{"compound": "PdSiTe", "space_group": "Pca2₁, orthorhombic", "system": "+2% biaxial strain in the (100) plane", "method": "TM", "calculated bandgap [eV]": 0.00}
{"compound": "HfMn₄Zn", "space_group": "F-43m, cubic", "method": "LDA", "calculated bandgap [eV]": 0.00}
{"compound": "In4Al3P4Sb3", "space_group": "R3m", "method": "PBEsol", "calculated bandgap [eV]": 0.00}
{"compound": "SrRhPdO₆", "space_group": "P312, trigonal", "method": "HSE06", "remark": "doubtful", "calculated bandgap [eV]": 0.74}